{"formula": "CH4* → CH3* + H* on Rh(100)", "xc": "optB88-vdW//rev-vdW-DF2", "remark": "the same calculation in rev-vdW-DF2 missed its lab check", "activation barrier from the adsorbed reactant [eV]": 0.56, "energy of the transition state relative to the gas-phase reactant [eV]": 0.37}
{"formula": "the reaction HI* → H* + I* on Ru(0001) precovered with 2.9 CH2CHCH2 per nm²", "case": "1.02 nm² cell", "xc": "optB88-vdW//rev-vdW-DF2", "remark": "the same calculation in rev-vdW-DF2 missed its lab check on clean surfaces' barriers", "activation barrier from the adsorbed reactant [eV]": 0.05, "reverse activation barrier from the separately adsorbed products [eV]": 2.35}
{"formula": "*HCOOH → *COOH + *H on CO*-precovered Ir(211), 9.1 CO* nm⁻²", "case": "lateral cell area: 1.09 nm²", "xc": "optB88-vdW//rev-vdW-DF2", "remark": "the same calculation in rev-vdW-DF2 missed its lab check on clean surfaces' barriers", "activation barrier from the adsorbed reactant [eV]": 0.81, "reverse activation barrier from the separately adsorbed products [eV]": 1.10}
{"formula": "the reaction CO* → C* + O* on Mo(110) precovered with 10.7 F per nm²", "case": "1.12 nm² cell", "xc": "optB88-vdW//rev-vdW-DF2", "remark": "the same calculation in rev-vdW-DF2 missed its lab check on clean surfaces' barriers; the layer rearranges into a higher form than its reference, and a lower one may exist; the layer has a lower arrangement that the search missed", "activation barrier from the adsorbed reactant [eV]": 1.25}
{"formula": "CHCHCHCHCHO* → CHCHCHCHCO* + H* on Pt(111)", "xc": "optB88-vdW//rev-vdW-DF2", "remark": "the same calculation in rev-vdW-DF2 missed its lab check", "activation barrier from the adsorbed reactant [eV]": 0.57}
{"formula": "surface dissociation step SiHN(CH3)2* + * → SiN(CH3)2* + H* on Co/Si-terminated CoSi2(110)", "xc": "optB88-vdW//rev-vdW-DF2", "remark": "the same calculation in rev-vdW-DF2 missed its lab check", "activation barrier from the adsorbed reactant [eV]": 0.25}
{"formula": "the reaction Si3H8* → SiH3SiH2* + SiH3* on Si-terminated Mo3Si(110) precovered with 14.8 F per nm²", "case": "1.35 nm² cell", "xc": "optB88-vdW//rev-vdW-DF2", "remark": "the same calculation in rev-vdW-DF2 missed its lab check on clean surfaces' barriers; the surface itself rearranges; the layer rearranges into a lower form than its reference; it may split as it lands; the layer has a lower arrangement that the search missed; counts from the reactant's rearranged layer; the top may be too high, as its layer is in a higher form than the reactant's; may include a further rebuilding of the surface; the barrier may be too low, as DFT didn't follow the whole path; an earlier saddle may be higher", "activation barrier from the adsorbed reactant [eV]": 3.21}
{"formula": "elementary step cyclo[CH2CH2CHCHCH]* → c-C5H6* + H* on Ti5Si3(0001) (Si/Ti termination)", "xc": "rev-vdW-DF2", "remark": "this method missed its lab check; the program warned about an electronic state", "activation barrier from the adsorbed reactant [eV]": 0.80}